Simulation summary

* PtRu in P-6m2, hexagonal: LDA DOS within ~0.2 eV of E_F 1.380 states/eV per atom, average Fermi velocity 3.592 10⁵ m/s
* IrMo in P-6m2, hexagonal: GGA-PBE DOS within ~0.2 eV of E_F 0.759 states/eV per atom, average Fermi velocity 5.873 10⁵ m/s
* LaHg2 in P6/mmm: RPBE DOS within ~0.2 eV of E_F 0.844 states/eV per atom, average Fermi velocity 4.657 10⁵ m/s
* C5MoTa4 in R-3m, rhombohedral: r²SCAN DOS within ~0.2 eV of E_F 0.350 states/eV per atom
* AgInFe2Te4 in I-42m: GGA-PBEsol DOS within ~0.2 eV of E_F 0.890 states/eV per atom, maximum site-projected spin moment 2.802 μB
* AuCuNi4Sn2 in R-3m, rhombohedral, -0.75% uniaxial deformation along [11-20]: LDA DOS within ~0.2 eV of E_F 0.479 states/eV per atom, strain energy per atom 0.094 meV atom⁻¹, σ_uniaxial (tensile > 0) -0.214 GPa
* As2CdPt in R3m, rhombohedral, using the MgPtAs2 cell parameters: GGA-PBE DOS within ~0.2 eV of E_F 0.545 states/eV per atom, average Fermi velocity 5.891 10⁵ m/s
* InO2W in R-3m, rhombohedral: LDA DOS within ~0.2 eV of E_F 0.387 states/eV per atom
* TaTe4Ti in P-3m1, trigonal: rVV10 DOS within ~0.2 eV of E_F 0.613 states/eV per atom
* Co3GeIrSi3 in Pm, monoclinic, using the IrPt3GeSi3 cell parameters: r²SCAN DOS within ~0.2 eV of E_F 0.699 states/eV per atom
* Se4V3, two-dimensional (2D) nanosheet: PW91 DOS within ~0.2 eV of E_F 1.012 states/eV per atom, degree of spin polarisation around E_F 76.88 %, maximum site-projected spin moment 2.090 μB
* AuGaSSe in P3m1, trigonal, using the AuAlSSe cell parameters: PBE+D3(BJ) DOS within ~0.2 eV of E_F 0.219 states/eV per atom, average Fermi velocity 2.817 10⁵ m/s
* AgAl in P-6m2: GGA-PBE DOS within ~0.2 eV of E_F 0.247 states/eV per atom, average Fermi velocity 10.23 10⁵ m/s
* CaMn2S3 in P-3m1, trigonal: GGA-PBEsol DOS within ~0.2 eV of E_F 0.456 states/eV per atom, degree of spin polarisation around E_F 41.85 %, maximum site-projected spin moment 4.112 μB
* Al4CoMo in R-3m, rhombohedral: GGA-PBEsol DOS within ~0.2 eV of E_F 0.570 states/eV per atom
* Heusler MnRu2Si, +1.5% (001) biaxial strain: GGA-PBE DOS within ~0.2 eV of E_F 0.580 states/eV per atom, average Fermi velocity 2.946 10⁵ m/s, degree of spin polarisation around E_F 95.42 %, maximum site-projected spin moment 2.853 μB
* NbSnSe4, sheet: PW91 DOS within ~0.2 eV of E_F 0.395 states/eV per atom
* BrFePZn in R3m, rhombohedral: rev-vdW-DF2 (remark: not the ground state) DOS within ~0.2 eV of E_F 0.939 states/eV per atom, average Fermi velocity 2.132 10⁵ m/s, degree of spin polarisation around E_F -58.01 %, maximum site-projected spin moment 2.541 μB
* AgPb3 in I4/mmm, tetragonal, -1.5% (100) biaxial strain: GGA-PBEsol DOS within ~0.2 eV of E_F 0.417 states/eV per atom, average Fermi velocity 9.713 10⁵ m/s, strain energy per atom 0.871 meV atom⁻¹, mean in-plane stress σ_∥ (positive = tensile) -0.320 GPa
* HfRh3 in Pm-3m, cubic: rSCAN DOS within ~0.2 eV of E_F 0.793 states/eV per atom, average Fermi velocity 4.704 10⁵ m/s
* Cr2SbTe2 in P63/mmc: LDA DOS within ~0.2 eV of E_F 0.413 states/eV per atom, degree of spin polarisation around E_F 51.74 %, maximum site-projected spin moment 2.704 μB
* ordered Co2Hf0.5Zr0.5Si2 in Cmmm, orthorhombic, under an applied pressure of 2.5 GPa: PW91 DOS within ~0.2 eV of E_F 0.525 states/eV per atom
* BiFeMn in P-62m, hexagonal: LDA DOS within ~0.2 eV of E_F 0.991 states/eV per atom, degree of spin polarisation around E_F -38.37 %, maximum site-projected spin moment 3.433 μB
* Ag3Sb in Pmm2, +2% uniaxial strain along [001]: GGA-PBEsol DOS within ~0.2 eV of E_F 0.282 states/eV per atom, average Fermi velocity 9.373 10⁵ m/s, σ_uniaxial (tensile > 0) 1.145 GPa
* ordered SbTe0.5Se0.5 in R-3m, rhombohedral: GGA-PBEsol DOS within ~0.2 eV of E_F 0.536 states/eV per atom
* AgInO in P4/mmm, tetragonal: WC DOS within ~0.2 eV of E_F 0.223 states/eV per atom, average Fermi velocity 5.603 10⁵ m/s
* RhMn in P4/mmm: GGA-PBEsol (remark: not the ground state) DOS within ~0.2 eV of E_F 1.008 states/eV per atom, average Fermi velocity 4.923 10⁵ m/s, degree of spin polarisation around E_F 24.29 %, maximum site-projected spin moment 1.299 μB; vs measured: ordered moment 2.3 μB (tetragonal CuAu (L1_0) type, for Mn, 77 K, neutron diffraction)
* ordered Hf0.5Zr0.25Ti0.25Si in Pm, monoclinic, +2.25% [010]/[001] shear strain: r²SCAN DOS within ~0.2 eV of E_F 0.236 states/eV per atom
* ordered In0.5Ga0.5As0.5Sb0.5 in P3m1, trigonal, -3.6% (0001) biaxial strain: GGA-PBE DOS within ~0.2 eV of E_F 0.173 states/eV per atom, average Fermi velocity 3.600 10⁵ m/s, strain energy per atom 23.90 meV atom⁻¹, mean in-plane stress σ_∥ (positive = tensile) -3.562 GPa
* titanium monosilicide in Cmmm, orthorhombic: GGA-PBEsol DOS within ~0.2 eV of E_F 0.548 states/eV per atom
* MoS2, sheet: GGA-PBE DOS within ~0.2 eV of E_F 0.428 states/eV per atom, mean in-plane stiffness (2D Young's modulus) 89.54 N/m
* fcc copper: AM05 DOS within ~0.2 eV of E_F 0.309 states/eV per atom, average Fermi velocity 10.71 10⁵ m/s